| Crystal | Symmetry | Method | Result |
|---|---|---|---|
| Ba4BiTe2Cl | I4/mmm | r2SCAN+rVV10 | electron DOS mass m_de 0.76 m0; conduction-band effective DOS at 300 K 1.6e+19 cm⁻³; energy of the next conduction band above the lowest one 0.00 eV; m_h 0.41 m0; m*_DOS,h 0.67 m0; effective density of states in the valence band at 300 K 1.4e+19 cm⁻³ |
| AgFMoO3 | P2_1/m | r²SCAN | electron DOS mass m_de 2.4 m0; conduction-band effective DOS at 300 K 9.4e+19 cm⁻³; energy of the next conduction band above the lowest one 0.02 eV; m_h 2.2 m0; m*_DOS,h 8.3 m0; effective density of states in the valence band at 300 K 6e+20 cm⁻³ |
| lead indium neptunium chloride (Pb2InNpCl8) | P2/m | r2SCAN+rVV10 | electron DOS mass m_de 2.9 m0; conduction-band effective DOS at 300 K 1.3e+20 cm⁻³; CB1–CB2 separation within the CBM spin channel 0.02 eV; separation between the spin-up and spin-down conduction band minima 0.05 eV; m_h 14 m0; m*_DOS,h 9.6 m0 |
| CaCl5GeK | C2/c | r2SCAN+rVV10 | electron DOS mass m_de 3.3 m0; conduction-band effective DOS at 300 K 1.5e+20 cm⁻³; energy of the next conduction band above the lowest one 0.05 eV; m_h 1.8 m0; m*_DOS,h 5.7 m0; effective density of states in the valence band at 300 K 3.4e+20 cm⁻³ |
| rubidium potassium silver fluoride (RbK2AgF4) | Cmcm | r²SCAN | electron DOS mass m_de 0.66 m0; conduction-band effective DOS at 300 K 1.3e+19 cm⁻³; energy of the next conduction band above the lowest one 0.42 eV; m_h 5.4 m0; m*_DOS,h 13 m0; effective density of states in the valence band at 300 K 1.2e+21 cm⁻³ |
| F6HKTi | P1 | r²SCAN | electron DOS mass m_de 33 m0; conduction-band effective DOS at 300 K 4.8e+21 cm⁻³; energy of the next conduction band above the lowest one 0.16 eV; m_h 13 m0; m*_DOS,h 17 m0; effective density of states in the valence band at 300 K 1.7e+21 cm⁻³ |
| Cs4LaCe3S8 | R-3m | r2SCAN+rVV10 | electron DOS mass m_de 0.94 m0; conduction-band effective DOS at 300 K 2.3e+19 cm⁻³; CB1–CB2 separation within the CBM spin channel 0.00 eV; separation between the spin-up and spin-down conduction band minima 0.08 eV; m*_DOS,h 21 m0; effective density of states in the valence band at 300 K 2.5e+21 cm⁻³ |
| rhodium molybdenum oxide (RhMoO4) | I4_1md | r2SCAN+U | electron DOS mass m_de 4.2 m0; conduction-band effective DOS at 300 K 2.2e+20 cm⁻³; CB1–CB2 separation within the CBM spin channel 0.20 eV; m_h 1.3 m0; m*_DOS,h 2.0 m0; effective density of states in the valence band at 300 K 7.2e+19 cm⁻³ |
| manganese tin fluoride (MnSn2F6) | C2/c | r2SCAN+U | electron DOS mass m_de 0.53 m0; conduction-band effective DOS at 300 K 9.7e+18 cm⁻³; CB1–CB2 separation within the CBM spin channel 1.37 eV; separation between the spin-up and spin-down conduction band minima 0.17 eV; m_h 1.8 m0; m*_DOS,h 1.5 m0 |
| rubidium strontium neptunium bromide (RbSrNpBr6) | P-31c | r2SCAN+rVV10 | electron DOS mass m_de 16 m0; conduction-band effective DOS at 300 K 1.6e+21 cm⁻³; CB1–CB2 separation within the CBM spin channel 0.00 eV; separation between the spin-up and spin-down conduction band minima 0.78 eV; m*_DOS,h 11 m0; effective density of states in the valence band at 300 K 8.6e+20 cm⁻³ |
| cesium thallium protactinium chloride (CsTlPaCl6) | P-31c | r2SCAN+rVV10 | electron DOS mass m_de 7.9 m0; conduction-band effective DOS at 300 K 5.6e+20 cm⁻³; CB1–CB2 separation within the CBM spin channel 0.00 eV; separation between the spin-up and spin-down conduction band minima 0.18 eV; m*_DOS,h 21 m0; effective density of states in the valence band at 300 K 2.4e+21 cm⁻³ |
| MgO8RaSi2Sr2 | P-3m1 | r²SCAN | electron DOS mass m_de 0.39 m0; conduction-band effective DOS at 300 K 6.1e+18 cm⁻³; energy of the next conduction band above the lowest one 0.67 eV; m_h 2.5 m0; m*_DOS,h 4.0 m0; effective density of states in the valence band at 300 K 2e+20 cm⁻³ |
| C21H14O2Se | P1 | r2SCAN+rVV10 | electron DOS mass m_de 6.7 m0; conduction-band effective DOS at 300 K 4.3e+20 cm⁻³; energy of the next conduction band above the lowest one 0.18 eV; m_h 12 m0; m*_DOS,h 12 m0; effective density of states in the valence band at 300 K 1e+21 cm⁻³ |
| La2MgS4 | Pnma | r2SCAN+rVV10 | electron DOS mass m_de 1.3 m0; conduction-band effective DOS at 300 K 3.9e+19 cm⁻³; energy of the next conduction band above the lowest one 0.00 eV; m_h 2.5 m0; m*_DOS,h 5.1 m0; effective density of states in the valence band at 300 K 2.9e+20 cm⁻³ |
| C8H12N2O4 | P-1 | r2SCAN+rVV10 | electron DOS mass m_de 9.0 m0; conduction-band effective DOS at 300 K 6.8e+20 cm⁻³; energy of the next conduction band above the lowest one 0.02 eV; m_h 19 m0; m*_DOS,h 10 m0; effective density of states in the valence band at 300 K 7.9e+20 cm⁻³ |
| potassium scandium fluoride (KSc2F7) | Cmmm | r²SCAN | electron DOS mass m_de 3.4 m0; conduction-band effective DOS at 300 K 1.6e+20 cm⁻³; energy of the next conduction band above the lowest one 0.15 eV; m_h 8.6 m0; m*_DOS,h 19 m0; effective density of states in the valence band at 300 K 2.1e+21 cm⁻³ |